r²SCAN gives an In atom (bonded to 6 O; 3.56 Å from the defect) at an O vacancy holding one H (charge -1; as H on metal; the missing O was bonded to 2 In and 1 Ga; nearest metals Ga at 1.6 Å, In at 1.6 Å, In at 2.8 Å, Ga at 3.2 Å and Zn at 3.5 Å) in amorphous 2:1:2 indium-gallium-zinc oxide (remark: such values missed their lab check, which had only other elements; a learned potential made the glass; it may ionize in a larger cell; metals trap two of the electrons, and in HSE06 such forms are almost never as stable as charge +1) a ¹¹⁵In nuclear quadrupole coupling constant (C_Q) of 205 MHz and a quadrupolar asymmetry of 0.80. LAK on r²SCAN geometries gives an In atom (bonded to 5 O at 2.04 to 2.55 Å) in amorphous 10:1:1 indium-gallium-zinc oxide (defect-free, quenched sample 7) (remark: such values missed their lab check, which had only other elements; a learned potential made the glass) a ¹¹⁵In nuclear quadrupole coupling constant (C_Q) of 303 MHz. LAK on r²SCAN geometries predicts that an In atom (bonded to 5 O; 3.53 Å from the defect) at an O vacancy holding one H (charge -1; as H on metal; the missing O was bonded to 1 In, 1 Ga and 1 Zn; nearest metals Ga at 1.8 Å, Zn at 2.5 Å, In at 2.6 Å, Zn at 3.0 Å and In at 3.5 Å) in amorphous 4:2:3 indium-gallium-zinc oxide (remark: such values missed their lab check, which had only other elements; a learned potential made the glass; it may ionize in a larger cell; metals trap two of the electrons, and in HSE06 such forms are almost never as stable as charge +1) has a ¹¹⁵In nuclear quadrupole coupling constant (C_Q) of -180 MHz. HSE06 on r²SCAN geometries predicts that an In atom (with a share of the trapped electrons; neighbours O at 2.10, 2.14, 2.23 and 2.36 Å; nearest metal In at 2.86 Å; 3.39 Å from the defect) at interstitial H (charge -1; as a hydroxyl; nearest metals Zn at 2.6 Å, Ga at 2.7 Å, In at 2.7 Å, In at 2.7 Å and Zn at 3.1 Å) in amorphous In-Ga-Zn oxide (In:Ga:Zn = 2:1:1) (remark: such values missed their lab check, which had only other elements; a learned potential made the glass; it may ionize in a larger cell; metals trap two of the electrons, and in HSE06 such forms are almost never as stable as charge +1) has a ¹¹⁵In nuclear quadrupole coupling constant (C_Q) of -282 MHz and a quadrupolar asymmetry of 0.33. HSE06 on r²SCAN geometries predicts that an In atom (bonded to 5 O; 3.43 Å from the defect) at an O vacancy (charge 0; the missing O was bonded to 4 In; nearest metals In at 2.0 Å, In at 2.2 Å, In at 2.5 Å, In at 2.5 Å and In at 3.4 Å) in In2O3 (amorphous) (remark: such values missed their lab check, which had only other elements; a learned potential made the glass; it may ionize in a larger cell) has a ¹¹⁵In nuclear quadrupole coupling constant (C_Q) of 275 MHz. r²SCAN with semicore states gives an In atom (bonded to 5 O at 2.10 to 2.20 Å) in amorphous In-Ga-Zn oxide (In:Ga:Zn = 2:3:1) (defect-free, quenched sample 7) (remark: such values missed their lab check, which had only other elements; a learned potential made the glass) a ¹¹⁵In nuclear quadrupole coupling constant (C_Q) of 224 MHz. LAK on r²SCAN geometries predicts that an In atom (bonded to 5 O; 3.48 Å from the defect) at an O vacancy holding one H (charge +1; as H on metal; the missing O was bonded to 1 In and 2 Ga; nearest metals Ga at 2.1 Å, In at 2.5 Å, Ga at 2.6 Å, Ga at 3.2 Å and Ga at 3.4 Å) in amorphous 1:4:1 indium-gallium-zinc oxide (remark: such values missed their lab check, which had only other elements; a learned potential made the glass) has a ¹¹⁵In nuclear quadrupole coupling constant (C_Q) of -157 MHz. HSE06 on r²SCAN geometries gives an In atom (bonded to 6 O; 2.89 Å from the defect) at interstitial H (charge +1; as a hydroxyl; nearest metals Ga at 2.4 Å, Zn at 2.4 Å, Zn at 2.6 Å, In at 2.6 Å and In at 2.7 Å) in amorphous 3:2:1 indium-gallium-zinc oxide (remark: such values missed their lab check, which had only other elements; a learned potential made the glass) a ¹¹⁵In nuclear quadrupole coupling constant (C_Q) of 158 MHz. r²SCAN gives an In atom (bonded to 5 O; 3.96 Å from the defect) at an O vacancy with one H 2.3 Å away (charge -1; as H on metal; the missing O was bonded to 1 In and 3 Zn; the metals nearest to the vacant site are In at 1.9 Å, Zn at 2.0 Å, Zn at 2.2 Å, Zn at 2.2 Å and In at 3.0 Å) in amorphous In-Zn oxide (In:Zn = 1:1) (remark: such values missed their lab check, which had only other elements; a learned potential made the glass; it may ionize in a larger cell; metals trap two of the electrons, and in HSE06 such forms are almost never as stable as charge +1) a ¹¹⁵In nuclear quadrupole coupling constant (C_Q) of -162 MHz and a quadrupolar asymmetry of 0.37. LAK on r²SCAN geometries predicts that an In atom (bonded to 5 O; 3.57 Å from the defect) at interstitial H (charge -1; as H on metal; nearest metals Ga at 1.8 Å, In at 1.9 Å, Zn at 3.0 Å, In at 3.4 Å and In at 3.4 Å) in amorphous 3:1:1 indium-gallium-zinc oxide (remark: such values missed their lab check, which had only other elements; a learned potential made the glass; usually not the lowest form at this charge) has a ¹¹⁵In nuclear quadrupole coupling constant (C_Q) of -214 MHz. LAK on r²SCAN geometries predicts that an In atom (bonded to 5 O; 3.33 Å from the defect) at an O vacancy (charge +2; the missing O was bonded to 3 Ga; nearest metals Ga at 1.9 Å, Ga at 2.1 Å, Ga at 2.4 Å, Ga at 3.1 Å and In at 3.3 Å) in amorphous In-Ga mixed oxide with a molar In-to-Ga ratio of 1:2 (remark: such values missed their lab check, which had only other elements; a learned potential made the glass) has a ¹¹⁵In nuclear quadrupole coupling constant (C_Q) of 250 MHz. r²SCAN with semicore states gives an In atom (bonded to 6 O at 2.17 to 2.45 Å) in amorphous In-Ga mixed oxide with a molar In-to-Ga ratio of 2:1 (defect-free, quenched sample 7) (remark: such values missed their lab check, which had only other elements; a learned potential made the glass; the sign means little, as η is near 1) a ¹¹⁵In nuclear quadrupole coupling constant (C_Q) of -216 MHz. r²SCAN gives an In atom (bonded to 6 O; 3.56 Å from the defect) at an O vacancy (charge +2; the missing O was bonded to 4 Zn; nearest metals Zn at 2.0 Å, Zn at 2.1 Å, Zn at 2.3 Å, Zn at 2.5 Å and Zn at 3.5 Å) in amorphous In-Zn mixed oxide with a molar In-to-Zn ratio of 1:2 (remark: such values missed their lab check, which had only other elements; a learned potential made the glass; includes a lasting rearrangement of the glass) a ¹¹⁵In nuclear quadrupole coupling constant (C_Q) of -221 MHz and a quadrupolar asymmetry of 0.89. HSE06 on r²SCAN geometries gives an In atom (bonded to 5 O; 3.38 Å from the defect) at an O vacancy with one H 2.7 Å away (charge -1; as H on metal; the missing O was bonded to 4 Zn; the metals nearest to the vacant site are Zn at 1.6 Å, Zn at 1.7 Å, Zn at 1.7 Å, Zn at 2.8 Å and Zn at 3.1 Å) in amorphous In-Zn mixed oxide with a molar In-to-Zn ratio of 1:5 (remark: such values missed their lab check, which had only other elements; a learned potential made the glass; metals trap two of the electrons, and in HSE06 such forms are almost never as stable as charge +1) a ¹¹⁵In nuclear quadrupole coupling constant (C_Q) of 388 MHz. HSE06 on r²SCAN geometries predicts that an In atom (bonded to 5 O; 2.74 Å from the defect) at an O vacancy holding two H (charge 0; as one H on metal and a hydroxyl; the missing O was bonded to 2 In and 1 Ga; nearest metals Ga at 1.9 Å, In at 2.3 Å, In at 2.5 Å, Zn at 3.2 Å and Zn at 3.8 Å) in amorphous 5:1:6 indium-gallium-zinc oxide (remark: such values missed their lab check, which had only other elements; a learned potential made the glass; it may ionize in a larger cell) has a ¹¹⁵In nuclear quadrupole coupling constant (C_Q) of 196 MHz. r²SCAN predicts that an In atom (bonded to 6 O; to 5 O without the defect; 3.61 Å from the defect) at an O vacancy holding one H (charge -1; as H on metal; the missing O was bonded to 3 Ga; nearest metals Ga at 1.6 Å, Ga at 1.8 Å, Ga at 2.5 Å, Ga at 3.4 Å and Ga at 3.6 Å) in amorphous In-Ga mixed oxide with a molar In-to-Ga ratio of 1:5 (remark: such values missed their lab check, which had only other elements; a learned potential made the glass; metals trap two of the electrons, and in HSE06 such forms are almost never as stable as charge +1) has a ¹¹⁵In nuclear quadrupole coupling constant (C_Q) of 191 MHz and a quadrupolar asymmetry of 0.48. r²SCAN gives an In atom (bonded to 6 O; 3.93 Å from the defect) at an O vacancy (charge 0; the missing O was bonded to 2 In and 1 Zn; nearest metals In at 2.0 Å, Zn at 2.3 Å, In at 2.6 Å, Zn at 2.6 Å and In at 3.0 Å) in amorphous 2:1:3 indium-gallium-zinc oxide (remark: such values missed their lab check, which had only other elements; a learned potential made the glass; it may ionize in a larger cell) a ¹¹⁵In nuclear quadrupole coupling constant (C_Q) of 218 MHz and a quadrupolar asymmetry of 0.10. HSE06 on r²SCAN geometries gives an In atom (bonded to 5 O; 3.29 Å from the defect) at an O vacancy holding two H (charge +2; as one H on metal and a hydroxyl; the missing O was bonded to 1 In and 3 Zn; nearest metals In at 1.9 Å, Zn at 2.2 Å, Zn at 2.2 Å, Zn at 2.3 Å and In at 3.3 Å) in amorphous In-Zn mixed oxide with a molar In-to-Zn ratio of 1:3 (remark: such values missed their lab check, which had only other elements; a learned potential made the glass) a ¹¹⁵In nuclear quadrupole coupling constant (C_Q) of 306 MHz. LAK on r²SCAN geometries predicts that an In atom (bonded to 6 O; 2.75 Å from the defect) at interstitial H (charge -1; as a hydroxyl; nearest metals Zn at 2.4 Å, In at 2.5 Å, Zn at 2.6 Å, In at 2.8 Å and In at 3.1 Å) in amorphous In-Zn mixed oxide with a molar In-to-Zn ratio of 2:1 (remark: such values missed their lab check, which had only other elements; a learned potential made the glass; metals trap two of the electrons, and in HSE06 such forms are almost never as stable as charge +1; includes a lasting rearrangement of the glass; the sign means little, as η is near 1) has a ¹¹⁵In nuclear quadrupole coupling constant (C_Q) of -151 MHz. HSE06 on r²SCAN geometries gives an In atom (bonded to 6 O; 3.76 Å from the defect) at an O vacancy holding two H (charge 0; as two H on metals; the missing O was bonded to 2 In, 1 Ga and 1 Zn; nearest metals In at 2.0 Å, In at 2.2 Å, Ga at 2.3 Å, Zn at 2.8 Å and Ga at 3.3 Å) in amorphous 3:1:2 indium-gallium-zinc oxide (remark: such values missed their lab check, which had only other elements; a learned potential made the glass; includes a lasting rearrangement of the glass) a ¹¹⁵In nuclear quadrupole coupling constant (C_Q) of -316 MHz. HSE06 on r²SCAN geometries predicts that an In atom (with a share of the trapped electrons; neighbours O at 2.17, 2.22 and 2.22 Å; nearest metal Zn at 3.07 Å; 1.48 Å from the defect) at an O vacancy with one H 2.6 Å away (charge -1; as H on metal; the missing O was bonded to 2 In and 1 Zn; the metals nearest to the vacant site are In at 1.5 Å, In at 1.9 Å, Zn at 3.3 Å, Zn at 3.4 Å and Zn at 3.5 Å) in low-density amorphous InGaZnO4 (5.53 g/cm³) (remark: such values missed their lab check, which had only other elements; a learned potential made the glass; the structure isn't a minimum in HSE06; metals trap two of the electrons, and in HSE06 such forms are almost never as stable as charge +1) has a ¹¹⁵In nuclear quadrupole coupling constant (C_Q) of -348 MHz and a quadrupolar asymmetry of 0.21. r²SCAN gives an In atom (with a share of the trapped electrons; neighbours O at 2.07, 2.26, 2.37 and 2.56 Å; nearest metal In at 2.82 Å; 3.34 Å from the defect) at interstitial H (charge -1; as a hydroxyl; nearest metals In at 2.6 Å, Ga at 2.7 Å, In at 2.8 Å, Ga at 2.8 Å and In at 2.8 Å) in amorphous In-Ga-Zn oxide (In:Ga:Zn = 2:2:1) (remark: such values missed their lab check, which had only other elements; a learned potential made the glass; metals trap two of the electrons, and in HSE06 such forms are almost never as stable as charge +1; includes a lasting rearrangement of the glass) a ¹¹⁵In nuclear quadrupole coupling constant (C_Q) of -408 MHz and a quadrupolar asymmetry of 0.56. r²SCAN with semicore states gives an In atom (bonded to 5 O at 2.07 to 2.16 Å) in amorphous In-Zn mixed oxide with a molar In-to-Zn ratio of 5:1 (defect-free, quenched sample 3) (remark: such values missed their lab check, which had only other elements; a learned potential made the glass) a ¹¹⁵In nuclear quadrupole coupling constant (C_Q) of 275 MHz. r²SCAN predicts that an In atom (neighbours O at 2.01, 2.18, 2.19, 2.31 and 2.34 Å; H at 1.86 Å; nearest metal In at 3.12 Å; 1.86 Å from the defect) at an O vacancy holding one H (charge +1; as H on metal; the missing O was bonded to 3 In and 1 Ga; nearest metals In at 2.0 Å, In at 2.1 Å, Ga at 2.1 Å, In at 2.7 Å and Ga at 3.7 Å) in amorphous In-Ga oxide (In:Ga = 3:1) (remark: such values missed their lab check, which had only other elements; a learned potential made the glass) has a ¹¹⁵In nuclear quadrupole coupling constant (C_Q) of -279 MHz and a quadrupolar asymmetry of 0.66.